Simulation summary

Crystal; Space group; Theory; Remark; Result; measured
holmium scandium oxide (Ho3ScO6); R-3; r2SCAN+rVV10; -; "modulus of rigidity 71 GPa; Young's modulus of elasticity 186 GPa"; -
MgNiO9Ti3Zn; P3; Boltzmann equation in r2SCAN+U; without scattering by spins; "lattice thermal conductivity anisotropy κ_max/κ_min at room temperature (r2SCAN+U, BTE) 1.14; r2SCAN+U BTE phonon thermal conductivity κph in the direction of poorest heat conduction at room temperature 5.53 W/(m K); isotropically averaged lattice contribution to the thermal conductivity at room temperature (DFT+U, r2SCAN functional) 5.80 W/(m K)"; -
yttrium aluminum oxide (YAlO3); Pnma; r2SCAN0; -; "calculated smallest direct gap 8.60 eV; density 5.44 g/cc; ΔE vs. competing phases -8 meV atom⁻¹"; density = 5.35 g/cm³ (orthorhombic perovskite)
CsSe3Te; P21/c; r2SCAN+rVV10; -; calculated Kane energy EP of the lowest direct interband transition 0.40 eV; -
Fe6CoSi; P4/mmm; r2SCAN+DMFT at 600 K with a fixed double counting; -; "T_vis of a 10 nm metal film from DMFT 19 %; energy gap of the paramagnetic phase in the DMFT optical-response calculation 0.0 eV; DMFT optical spectral weight below 0.5 eV relative to band theory 68 %; DMFT-calculated linear absorption coefficient for 5000 nm light 30.8 per μm; R(5000 nm) from DMFT 85 %; solar-weighted absorptance of a smooth, flat surface from dynamical mean-field theory 33.9 %"; -
lanthanum aluminum oxide (La3AlO6); Cmc21; r2SCANh, of the electrons alone, at long wavelengths; -; "birefringence 0.016; RI 1.921"; -
sodium nickel hydride (NaNi4H7); I4/mmm; Meep, on r2SCAN; -; "WGP ER (λ = 248 nm) 8.1 dB; 248 nm transmittance as a wire-grid polarizer 57 %"; -
Ag2AlBS4; I-4; r2SCAN meta-GGA; -; average volume per atom 18.6 Å³ per atom; -